[CCSD(T)//ωB97X-D3(BJ)] gas-phase dissociative ionization e⁻ + GaMe(NHMe) → GaMe⁺ + NHMe + 2 e⁻ (remark: not checked against measurements): thermochemical threshold energy at 0 K = 9.73 eV
[r2SCAN-D4//ωB97X-D3(BJ)] W(CO)(NH₃)⁻ + CO channel of dissociative attachment to W(CO)₂(NH₃) in the gas phase (remark: not checked against measurements): thermochemical threshold energy at 0 K = 1.95 eV